First-principles data

P substituting for Se (6-fold site) in a sheet of Bi2Se2Te (1 in 14) was studied in LDA (remark: doubtful), where its net spin magnetic moment per cell equals 0.001 μ_B and its largest on-site spin moment equals 0.000 μ_B.
Re$_\text{Ga}$ in corundum-type gallium sesquioxide (1 in 16) was studied in r2SCAN+D3(BJ), where its net spin magnetic moment per cell equals 2.077 μ_B.
Within r2SCAN+rVV10, Cr substituting for Al (6-fold site) in sillimanite (Al2SiO5) in Pnma (1 in 8) is found to have a net spin magnetic moment per cell of 3 μ_B and a largest on-site spin moment of 2.550 μ_B.
Within revPBE0, Mo substituting for Cu in CuBS2 in I-42d (1 in 10) is found to have a net spin magnetic moment per cell of 1 μ_B and a largest on-site spin moment of 0.450 μ_B.
Within r2SCAN, neutral Se$_\text{Ag}$ in CaLaAgSe$_3$ in Cmcm, No. 63 (36-atom cell) is found to have a net spin magnetic moment per cell of 1 μ_B and a largest on-site spin moment of 0.233 μ_B.
Neutral Cu$_\text{Te}$ in Rb$_2$Cu$_2$STe in Amm2, No. 38 (36-atom cell) was studied in r2SCAN+D4, where its net spin magnetic moment per cell equals 1 μ_B and its largest on-site spin moment equals 0.110 μ_B.
Within PBEsol+U, neutral V$_\text{Mn}$ in Na$_2$MnNiO$_4$ in P2/m, No. 10 (32-atom cell) is found to have a net spin magnetic moment per cell of 13 μ_B and a largest on-site spin moment of 3.029 μ_B.
Mg substituting for Na (site 1 of 2) in KNa2SbCl6 in R3 (1 in 8) was studied in r2SCAN, where its net spin magnetic moment per cell equals 0.998 μ_B and its largest on-site spin moment equals 0.127 μ_B.